{"compound": "amorphous InGaZnO4 generated with a cooling rate of 3 K/ps", "system": "Zn atom (bonded to 4 O; to 5 O without the defect; 2.96 Å from the defect) at an O vacancy (charge +2; the missing O was bonded to 1 In, 1 Ga and 2 Zn; nearest metals Zn at 2.2 Å, In at 2.5 Å, Ga at 2.7 Å, Zn at 3.0 Å and In at 3.5 Å)", "method": "DFT (r2SCAN)", "remark": "not checked against measurements; a learned potential made the glass; includes a lasting rearrangement of the glass; without the cell's charged background, about 0.2 eV higher per unit of positive charge; with the core hole its sign may differ", "Zn 1s BE shift (initial state only) vs. mean Zn BE of the defect-free film [eV]": 0.13, "defect-induced initial-state shift in the Zn 1s binding energy of the same atom [eV]": 0.28}
{"compound": "amorphous ternary oxide containing indium and zinc in a mole ratio of 1 to 3", "system": "Zn atom (bonded to 4 O; 3.43 Å from the defect) at an O vacancy holding two H (charge 0; as two H on metals; the missing O was bonded to 3 In and 1 Zn; nearest metals In at 2.1 Å, Zn at 2.1 Å, In at 2.2 Å, In at 2.6 Å and Zn at 2.9 Å)", "method": "DFT (r2SCAN)", "remark": "not checked against measurements; a learned potential made the glass; with the core hole its sign may differ", "Zn 1s BE shift (initial state only) vs. mean Zn BE of the defect-free film [eV]": -0.42, "defect-induced initial-state shift in the Zn 1s binding energy of the same atom [eV]": -0.19}
{"compound": "a-InGaZnO (In:Ga:Zn = 1:3:2)", "system": "Zn atom (bonded to 4 O; 2.35 Å from the defect) at interstitial H (charge +1; as a hydroxyl; nearest metals Zn at 2.2 Å, Zn at 2.4 Å, Ga at 2.4 Å, Zn at 2.5 Å and Zn at 2.5 Å)", "method": "DFT (r2SCAN)", "remark": "not checked against measurements; a learned potential made the glass; without the cell's charged background, about 0.2 eV higher per unit of positive charge; with the core hole its sign may differ", "Zn 1s BE shift (initial state only) vs. mean Zn BE of the defect-free film [eV]": 0.19, "defect-induced initial-state shift in the Zn 1s binding energy of the same atom [eV]": -0.09}
{"compound": "amorphous In-Ga-Zn oxide (In:Ga:Zn = 2:1:2)", "system": "Zn atom (bonded to 5 O; 2.66 Å from the defect) at interstitial H (charge -1; as a hydroxyl; nearest metals Ga at 2.3 Å, In at 2.4 Å, Zn at 2.7 Å, In at 2.7 Å and Zn at 2.8 Å)", "method": "DFT (r2SCAN)", "remark": "not checked against measurements; a learned potential made the glass; it may ionize in a larger cell; metals trap two of the electrons, and in HSE06 such forms are almost never as stable as charge +1; without the cell's charged background, about 0.2 eV higher per unit of positive charge; with the core hole its sign may differ", "Zn 1s BE shift (initial state only) vs. mean Zn BE of the defect-free film [eV]": -0.03, "defect-induced initial-state shift in the Zn 1s binding energy of the same atom [eV]": 0.13}
{"compound": "a-InGaZnO (In:Ga:Zn = 1:1:4)", "system": "Zn atom (bonded to 4 O; 3.01 Å from the defect) at interstitial H (charge -1; as H on metal; nearest metals In at 1.8 Å, In at 2.0 Å, Zn at 3.0 Å, Zn at 3.0 Å and Zn at 3.2 Å)", "method": "DFT (r2SCAN)", "remark": "not checked against measurements; a learned potential made the glass; usually not the lowest form at this charge; includes a lasting rearrangement of the glass; without the cell's charged background, about 0.2 eV higher per unit of positive charge; with the core hole its sign may differ", "Zn 1s BE shift (initial state only) vs. mean Zn BE of the defect-free film [eV]": 0.28, "defect-induced initial-state shift in the Zn 1s binding energy of the same atom [eV]": -0.25}